DFT results

crystal, space group, system, observed, functional, remark, result
ordered CuCl0.5Br0.5, P3m1, -, -, PET-MAD-S 1.6 (machine-learned potential), -, Hill-averaged shear modulus GH 10.85 GPa; Hill-averaged Young's modulus 30.56 GPa; C11 69.20 GPa; C12 49.60 GPa; C13 43.91 GPa; C33 88.86 GPa
ordered CsBr0.5I0.5, P4/mmm, -, -, GGA-PBE, -, Hill-averaged shear modulus GH 5.66 GPa; Hill-averaged Young's modulus 14.48 GPa; C11 23.90 GPa; C12 4.31 GPa; C13 4.55 GPa
intermetallic MnCoPt6, P4mm, -, -, PET-OMat-S (machine-learned potential), -, Hill-averaged shear modulus GH 74.89 GPa; Hill-averaged Young's modulus 200.0 GPa; C11 268.7 GPa; C12 171.0 GPa; C13 168.0 GPa; C33 267.6 GPa
Sn2GeSi5, Cm, -, -, GGA-PBE, -, Hill-averaged shear modulus GH 44.06 GPa; Hill-averaged Young's modulus 108.1 GPa
intermetallic Ti2PtCu, P4mm, -, -, MACE-MPA-0 (machine-learned potential), -, Hill-averaged shear modulus GH 62.03 GPa; Hill-averaged Young's modulus 163.8 GPa; C11 191.2 GPa; C12 146.6 GPa; C13 119.6 GPa; C33 216.6 GPa
B1 ZnO, -, -, "ZnO (P63mc): Young's modulus 123 GPa, transverse speed of sound 2.84 km/s (293 K); ZnO (wurtzite, P63mc): Debye temperature 416 K (calorimetric, low-temperature limit); ZnO (zincite, P63mc): shear modulus 44.2 GPa (polycrystal, 298 K, 99% dense, ultrasonic interferometry)", PBE+D3(BJ), -, Hill-averaged shear modulus GH 68.08 GPa; Hill-averaged Young's modulus 180.9 GPa; energy difference ΔE with respect to the zincblende phase 96.31 meV/atom; transverse elastic wave velocity in the polycrystal 3.167 km s⁻¹; Debye temperature ΘD from the average sound velocity 491.4 K
Na5LiF6 (sodium lithium fluoride), C2/m, -, -, PET-MAD-S 1.6 (machine-learned potential), -, Hill-averaged shear modulus GH 33.71 GPa; Hill-averaged Young's modulus 84.04 GPa
LaSc2RuO6, R3, -, -, GGA-PBEsol, -, Hill-averaged shear modulus GH 42.18 GPa; Hill-averaged Young's modulus 116.3 GPa; C11 227.8 GPa; C12 151.5 GPa; C13 121.7 GPa; C33 199.7 GPa
W2MoSi6 (tungsten molybdenum silicide), C222, -, -, PET-MAD-S 1.6 (machine-learned potential), -, Hill-averaged shear modulus GH 148.0 GPa; Hill-averaged Young's modulus 356.2 GPa; Poisson's ratio νH in the Hill approximation 0.203; vL (polycrystal) 6.722 km s⁻¹; transverse elastic wave velocity in the polycrystal 4.104 km s⁻¹; Debye temperature ΘD from the average sound velocity 569.9 K
BSbO4, I41/amd, -, -, SevenNet-0 (machine-learned potential), -, Hill-averaged shear modulus GH 112.7 GPa; Hill-averaged Young's modulus 284.3 GPa; C11 370.4 GPa; C12 20.90 GPa; C13 145.4 GPa; C33 503.4 GPa
ordered Ta0.5Nb0.5N, P3m1, -, -, MACE-MPA-0 (machine-learned potential), -, Hill-averaged shear modulus GH 42.79 GPa; Hill-averaged Young's modulus 120.8 GPa; C11 280.7 GPa; C12 198.7 GPa; C13 195.8 GPa; C33 301.9 GPa
ordered Ta1.6Nb0.4C, C2/m, -, -, PET-OMat-S (machine-learned potential), -, Hill-averaged shear modulus GH 109.3 GPa; Hill-averaged Young's modulus 282.6 GPa
spinel ZnIn2O4, Fd-3m, -, -, SevenNet-l3i5 (machine-learned potential), -, Hill-averaged shear modulus GH 57.01 GPa; Hill-averaged Young's modulus 150.7 GPa; C11 200.7 GPa; C12 111.0 GPa; C44 66.95 GPa; Poisson's ratio νH in the Hill approximation 0.322
Ti2N2IBr, Pmm2, -, -, LDA, doubtful, Hill-averaged shear modulus GH 41.74 GPa; Hill-averaged Young's modulus 102.4 GPa; Poisson's ratio νH in the Hill approximation 0.226
Ba2NbZrO6 (barium niobium zirconium oxide), P4/mmm, -, -, SevenNet-0 (machine-learned potential), -, Hill-averaged shear modulus GH 74.81 GPa; Hill-averaged Young's modulus 192.6 GPa; C11 271.8 GPa; C12 88.28 GPa; C13 90.32 GPa; C33 276.8 GPa
ordered Ta0.5Nb0.5C, P-6m2, -, -, PET-OMAD-S (machine-learned potential), -, Hill-averaged shear modulus GH 189.2 GPa; Hill-averaged Young's modulus 467.3 GPa; C11 498.9 GPa; C12 151.9 GPa; C13 192.8 GPa; C33 585.2 GPa
ZrSiC2, R3m, -, -, PET-OMAD-S (machine-learned potential), doubtful: the cell is unstable against strain in DFT, Hill-averaged shear modulus GH 54.59 GPa; Hill-averaged Young's modulus 147.1 GPa; C11 271.8 GPa; C12 86.58 GPa; C13 102.1 GPa; C33 322.1 GPa
NbTi5C2N2, C2, -, -, GFN1-xTB (tight binding), -, Hill-averaged shear modulus GH 97.98 GPa; Hill-averaged Young's modulus 254.9 GPa; Poisson's ratio νH in the Hill approximation 0.301; vL (polycrystal) 7.565 km s⁻¹; transverse elastic wave velocity in the polycrystal 4.038 km s⁻¹; Debye temperature ΘD from the average sound velocity 611.0 K
CaGaAl2As, P3m1, -, -, PET-OMAD-S (machine-learned potential), -, Hill-averaged shear modulus GH 24.07 GPa; Hill-averaged Young's modulus 62.87 GPa; C11 94.19 GPa; C12 43.30 GPa; C13 35.23 GPa; C33 74.58 GPa
L12 Pd3Mn, Pm-3m, -, -, MACE-MPA-0 (machine-learned potential), -, Hill-averaged shear modulus GH 56.24 GPa; Hill-averaged Young's modulus 148.9 GPa; C11 183.7 GPa; C12 119.9 GPa; C44 82.19 GPa; Poisson's ratio νH in the Hill approximation 0.324
Ni4GeSi3, Pm, -, -, PET-OMat-S (machine-learned potential), -, Hill-averaged shear modulus GH 58.47 GPa; Hill-averaged Young's modulus 155.9 GPa; Poisson's ratio νH in the Hill approximation 0.333; vL (polycrystal) 5.993 km s⁻¹; transverse elastic wave velocity in the polycrystal 2.998 km s⁻¹; Debye temperature ΘD from the average sound velocity 431.5 K
Pd2Si, Fm-3m, -, -, PET-OMat-S (machine-learned potential), -, Hill-averaged shear modulus GH 34.99 GPa; Hill-averaged Young's modulus 97.71 GPa; C11 194.7 GPa; C12 137.9 GPa; C44 40.24 GPa; Poisson's ratio νH in the Hill approximation 0.396
Na2Te, P63/mmc, -, -, PBE+D4, -, Hill-averaged shear modulus GH 8.02 GPa; Hill-averaged Young's modulus 21.52 GPa; C11 39.58 GPa; C12 31.11 GPa; C13 11.27 GPa
BaSrCuO3 (barium strontium copper oxide), Imm2, -, -, SevenNet-0+D3(BJ) (machine-learned potential), -, Hill-averaged shear modulus GH 46.17 GPa; Hill-averaged Young's modulus 119.1 GPa
KLaHf2O6 (potassium lanthanum hafnium oxide), Fm-3m, -, -, LDA+U, -, Hill-averaged shear modulus GH 104.0 GPa; Hill-averaged Young's modulus 263.9 GPa; C11 404.2 GPa; C12 83.38 GPa; C44 77.23 GPa
SrCdO2 (strontium cadmium oxide), R-3m, cell parameters taken from SrCaO2, -, SevenNet-l3i5 (machine-learned potential), -, Hill-averaged shear modulus GH 26.32 GPa; Hill-averaged Young's modulus 71.52 GPa; C11 135.9 GPa; C12 71.40 GPa; C13 47.74 GPa; C33 153.8 GPa
InGaS3 (indium gallium sulfide), R3c, -, -, SevenNet-l3i5+D3(BJ) (machine-learned potential), -, Hill-averaged shear modulus GH 12.90 GPa; Hill-averaged Young's modulus 36.46 GPa; C11 116.9 GPa; C12 84.71 GPa; C13 36.67 GPa; C33 97.40 GPa
YScO3, R-3, -, -, GGA-PBEsol, -, Hill-averaged shear modulus GH 70.15 GPa; Hill-averaged Young's modulus 184.1 GPa; C11 287.1 GPa; C12 145.9 GPa; C13 104.5 GPa
ordered InP0.8As0.2, R3m, -, -, PET-MAD-S 1.6 (machine-learned potential), -, Hill-averaged shear modulus GH 28.51 GPa; Hill-averaged Young's modulus 74.30 GPa; C11 107.6 GPa; C12 43.79 GPa; C13 36.85 GPa; C33 116.1 GPa
Pb2SnS4 (lead tin sulfide), Ama2, -, -, PET-MAD-S 1.6 (machine-learned potential), -, Hill-averaged shear modulus GH 10.39 GPa; Hill-averaged Young's modulus 27.94 GPa; Poisson's ratio νH in the Hill approximation 0.345; vL (polycrystal) 2.745 km s⁻¹; transverse elastic wave velocity in the polycrystal 1.336 km s⁻¹; Debye temperature ΘD from the average sound velocity 149.1 K
InC, Fm-3m, -, -, PET-OMAD-S (machine-learned potential), -, Hill-averaged shear modulus GH 81.95 GPa; Hill-averaged Young's modulus 208.5 GPa; C11 259.2 GPa; C12 99.40 GPa; C44 83.36 GPa; Poisson's ratio νH in the Hill approximation 0.272
intermetallic Au4NiAgSn6, P3m1, -, -, PET-OMat-S (machine-learned potential), -, Hill-averaged shear modulus GH 20.06 GPa; Hill-averaged Young's modulus 54.94 GPa; C11 87.63 GPa; C12 62.35 GPa; C13 52.55 GPa; C33 124.1 GPa